Computed values

| crystal | symmetry | system | method | result |
|---|---|---|---|---|
| rhombohedral rubidium chromium selenide (RbCrSe₂) | R3̄m, no. 166 | spins up-up-down-down | DFT-LDA | largest single-site spin moment (m_max) 2.852 Bohr magnetons; E − E(FM start) 60.33 meV per Cr atom |
| rhombohedral sodium terbium oxide (NaTbO₂) | R3̄m, no. 166 | - | TASK | largest single-site spin moment (m_max) 5.841 Bohr magnetons |
| TiVO4 | I41md | -1% uniaxial strain along [100] | MGGAC | largest single-site spin moment (m_max) 1.037 Bohr magnetons |
| trigonal SrRuTeO₆ | P312, no. 149 | -1.5% biaxial strain in the (0001) plane | HSE06 hybrid DFT | largest single-site spin moment (m_max) 1.324 Bohr magnetons; elastic strain energy 6.152 meV per atom; avg. in-plane stress (+ = tension) -4.708 GPa |
| OsTlBr6 | R-3m | on the lattice of OsTlCl6 | r2SCAN meta-GGA | largest single-site spin moment (m_max) 1.650 Bohr magnetons |
| rhombohedral cadmium lanthanum manganese oxide (CdLa₂MnO₆) | R3, no. 146 | R3 order with 43% unlike pairs | HSE06 hybrid DFT | largest single-site spin moment (m_max) 2.778 Bohr magnetons; ΔE vs. R3̄ order 78.48 meV per atom |
| monoclinic lithium yttrium ruthenium oxide (LiY₂RuO₆) | P2₁/c, no. 14 | on the lattice of LiLa2RuO6 | EV93 | largest single-site spin moment (m_max) 2.034 Bohr magnetons |
| monoclinic C₁₆H₂₄I₄CuN₂ | C2, no. 5 | - | TPSSh | largest single-site spin moment (m_max) 0.370 Bohr magnetons |
| rhombohedral manganese zinc telluride (MnZn₃Te₄) | R3m, no. 160 | spins parallel | r2SCAN meta-GGA | largest single-site spin moment (m_max) 4.259 Bohr magnetons |
| trigonal manganese zinc sulfide (MnZnS₂) | P3m1, no. 156 | spins alternating (0001) planes | DFT (PBEsol) | largest single-site spin moment (m_max) 4.233 Bohr magnetons; ΔE vs. FM start -23.82 meV per Mn atom |
| rhombohedral cesium dysprosium oxide (CsDyO₂) | R3̄m, no. 166 | - | HSE06 hybrid DFT | largest single-site spin moment (m_max) 4.878 Bohr magnetons |
| RbNaMnH6 | F-43m | - | TASK | largest single-site spin moment (m_max) 3.377 Bohr magnetons |